Calculated properties

We ran r2SCAN+rVV10 on La8AsSe4S3 (R-3m, No. 166) and found that its bulk modulus B is 78 GPa. When LaCuOS (lanthanum copper oxysulfide) (P4/nmm, No. 129) is calculated with DFT (r2SCAN), the per-atom electron population of the occupied O(2p) states is 4.6, the barycentre of the filled part of the O 2p band referenced to the valence band edge Ev is -3.41 eV, the per-atom electron population of the occupied S(3p) states is 4.9 and the barycentre of the filled part of the S 3p band referenced to the valence band edge Ev is -3.80 eV. When NaInTiCl6 (P312, No. 149) is calculated with r2SCAN+U+rVV10, the E_f is -1.62 eV atom⁻¹. When BaRh2Zn (R3m, No. 160) is calculated with DFT (r2SCAN), the Re εr at 633 nm wavelength is -0.67 and the imaginary part of the dielectric function at 633 nm is 17. We ran r2SCAN+rVV10 on RbCuPuS3 (Cmcm) and found that its barycentre of the filled part of the Pu 5f band referenced to the valence band edge Ev is -1.44 eV, its per-atom electron population of the occupied S(3p) states is 4.7 and its barycentre of the filled part of the S 3p band referenced to the valence band edge Ev is -2.83 eV. When RbY(SeO3)Cl2 (P-1, No. 2) is calculated with hybrid DFT (HSE06), the calculated band gap is 5.94 eV. When Na2Hf2SnTe6 (C2/m, No. 12) is calculated with r2SCAN+rVV10, the per-atom electron population of the occupied Hf(5d) states is 2.7, the per-atom electron population of the occupied Sn(5s) states is 1.9, the barycentre of the filled part of the Sn 5s band referenced to the valence band edge Ev is -5.64 eV, the per-atom electron population of the occupied Sn(5p) states is 1.9, the per-atom electron population of the occupied Te(5s) states is 1.8 and the barycentre of the filled part of the Te 5s band referenced to the valence band edge Ev is -10.99 eV. We ran DFT (r2SCAN) on Ca4AgInN2 (Amm2, No. 38) and found that its Re εr at 633 nm wavelength is 3.7 and its imaginary part of the dielectric function at 633 nm is 8.9.